Simulation summary

1. rhombohedral ordered Ga₀.₅Al₁.₅O₃ (space group #146), neutral vacant Ga site, 40 atoms/cell: PBE net spin moment of the cell 3.001 μB, largest spin moment on one atom 0.411 μB
2. cubic LiZnP (lithium zinc phosphide) (space group #216), neutral vacant Li site, 24 atoms/cell: r2SCAN (remark: doubtful) net spin moment of the cell 0.406 μB, largest spin moment on one atom 0.032 μB
3. trigonal YGa₂N₃ (space group #156), Mn at the Ga position (site 2 of 2), 1 out of 8: PBEsol+U net spin moment of the cell 4 μB, largest spin moment on one atom 4.034 μB
4. orthorhombic Cd₃SeS₂ (space group #44), As at the S position, 1 out of 10: LDA (remark: doubtful) net spin moment of the cell 0.178 μB, largest spin moment on one atom 0.031 μB
5. trigonal InGaAlP₃ (space group #156), Ge at the In position, 1 out of 4: r2SCAN+D3(BJ) (remark: doubtful) net spin moment of the cell 0.494 μB, largest spin moment on one atom 0.050 μB
6. rock-salt lead telluride, neutral vacant Pb site, 32 atoms/cell: MS2 (remark: doubtful: the moment doesn't fit the electron count, so bands are partly filled on this k-mesh) net spin moment of the cell 1.111 μB, largest spin moment on one atom 0.054 μB
7. Al2PAs (space group Pm), neutral Al vacancy (site 2 of 6), 24-atom cell: r2SCAN (remark: doubtful: the cell, or its vacuum, may be too small for this result) net spin moment of the cell 0.998 μB, largest spin moment on one atom 0.226 μB
8. orthorhombic CoSO₄ (cobalt(II) sulfate) (space group #63), Cl at the O position (1-fold site), 1 out of 24: PBEsol net spin moment of the cell 17 μB, largest spin moment on one atom 2.580 μB
9. monoclinic Na₂MgSiO₄ (space group #7), neutral vacant Na site (site 2 of 2), 32 atoms/cell: WC net spin moment of the cell 1 μB, largest spin moment on one atom 0.144 μB
10. rhombohedral CoZnO₃ (space group #148), neutral vacant Co site, 40 atoms/cell: SCAN net spin moment of the cell 11 μB, largest spin moment on one atom 0.761 μB
11. monoclinic CaMn₂O₄ (space group #15), neutral Mn-on-Ca antisite, 28 atoms/cell: PBE net spin moment of the cell 5 μB, largest spin moment on one atom 4.423 μB
12. orthorhombic MgZn₂O₃ (space group #44), Mn at the Zn position, 1 out of 10: PBE net spin moment of the cell 5.001 μB, largest spin moment on one atom 4.320 μB
13. CrSe2 (space group P63/mmc), neutral Se vacancy, under +1% of biaxial strain in the (0001) plane, 24-atom cell: LDA (remark: doubtful) net spin moment of the cell 4.088 μB, largest spin moment on one atom 1.682 μB
14. vacancy-ordered double perovskite cesium hafnium iodide, neutral vacant Cs site, 36 atoms/cell: PBE (remark: doubtful) net spin moment of the cell 0.916 μB
15. tetragonal BaSrTi₂O₆ (BST50) (space group #99), In at the Ti position (site 1 of 2), 1 out of 8: RPBE (remark: doubtful) net spin moment of the cell 0.005 μB, largest spin moment on one atom 0.000 μB
16. orthorhombic Na₄SeSO₈ (space group #22), N at the O position (4-fold site), 1 out of 16: PBEsol net spin moment of the cell 1 μB, largest spin moment on one atom 0.510 μB
17. trigonal ordered WS₀.₂₅Se₁.₇₅ (space group #156), vanadium at the W position (site 1 of 4), 1 out of 12: PBE+D3(BJ) (remark: doubtful) net spin moment of the cell 0.195 μB, largest spin moment on one atom 0.105 μB
18. monoclinic GeSi₂N₄ (space group #6), neutral vacant N site (site 8 of 8), 28 atoms/cell: PBEsol (remark: doubtful) net spin moment of the cell 0.416 μB, largest spin moment on one atom 0.024 μB
19. orthorhombic CrOCl (chromium(III) oxychloride) (space group #59), neutral interstitial O, 24 atoms/cell: r2SCAN+rVV10 net spin moment of the cell 24 μB, largest spin moment on one atom 2.919 μB
20. trigonal ordered Cd₀.₅Zn₀.₅O (space group #156), neutral vacant Cd site (site 2 of 3), 36 atoms/cell: PBEsol (remark: doubtful: the moment doesn't fit the electron count, so bands are partly filled on this k-mesh) net spin moment of the cell 1.225 μB, largest spin moment on one atom 0.311 μB
21. rhombohedral CaCdF₄ (space group #166), Au at the Ca position, 1 out of 4: WC net spin moment of the cell 1 μB, largest spin moment on one atom 0.598 μB
22. rhombohedral LiSbSn₂O₆ (space group #146), neutral Li-on-Sn antisite (site 1 of 2), 30 atoms/cell: r2SCAN (remark: doubtful) net spin moment of the cell 0.125 μB, largest spin moment on one atom 0.036 μB
23. rhombohedral LiAlC₂O₆ (space group #148), P at the O position, 1 out of 24: mBJ net spin moment of the cell 1 μB, largest spin moment on one atom 0.436 μB
24. trigonal ScInAlN₃ (space group #156), neutral vacant Sc site, 24 atoms/cell: LDA (VWN) (remark: doubtful) net spin moment of the cell 0.001 μB, largest spin moment on one atom 0.000 μB